Calculated properties

DFT (r2SCAN) run on MoCr2 in Fd-3m, Co substituting for Cr, 1 in 16 finished: DOS near E_F (about ±0.4 eV) = 1.251 states/eV per atom
DFT-PBEsol run on CGe3Si2 in P3m1 finished: DOS near E_F (about ±0.4 eV) = 0.136 states/eV per atom
DFT (r2SCAN) run on AgAu in P-3m1, neutral He_i, 36-atom supercell (remark: doubtful) finished: DOS near E_F (about ±0.4 eV) = 0.305 states/eV per atom
hybrid DFT (HSE06) run on Co3GaAl3 in R-3m, neutral Ga-on-Co antisite, 28-atom cell finished: DOS near E_F (about ±0.4 eV) = 0.262 states/eV per atom, spin polarization near the Fermi level = 12.53 %, net spin magnetization integrated over the cell = 7.057 μB, maximum site-projected spin moment = 1.033 μB
OFR2 run on Ge7Sn5 in Cm, Si_Ge (site 2 of 7), x_Si = 7.14% finished: DOS near E_F (about ±0.4 eV) = 0.083 states/eV per atom
rVV10 run on Ge3S3Sc2Te3 in R3m finished: DOS near E_F (about ±0.4 eV) = 0.330 states/eV per atom
DFT (r2SCAN) run on Ba2Sr2Ca3 in R-3m, Hf substituting for Ca (next to 3 Ba, 1 Ca and 4 Sr), 1 in 12 finished: DOS near E_F (about ±0.4 eV) = 1.415 states/eV per atom
hybrid DFT (HSE06) run on Cd2MgSe5Sn2 in Cm, neutral V_Sn (site 2 of 2), 30-atom supercell finished: DOS near E_F (about ±0.4 eV) = 0.206 states/eV per atom
hybrid DFT (HSE06) run on C8Hf3NbTa4 in P2/m, Bi_Ta (site 1 of 3), 1 in every 8 substituted finished: DOS near E_F (about ±0.4 eV) = 0.193 states/eV per atom
hybrid DFT (HSE06) run on Hf5N4Ti2Zr in P1, B_N (next to 3 Hf, 2 Ti and 1 Zr), 1 in every 12 substituted finished: DOS near E_F (about ±0.4 eV) = 0.328 states/eV per atom
DFT (r2SCAN) run on CaCu4In8 in C2/m, neutral Cu-on-In antisite (10-fold site), 26-atom cell finished: DOS near E_F (about ±0.4 eV) = 0.308 states/eV per atom
DFT (LDA) run on Pt2AgS4 in I41/amd, Te substituting for S, 1 in 16 finished: DOS near E_F (about ±0.4 eV) = 0.489 states/eV per atom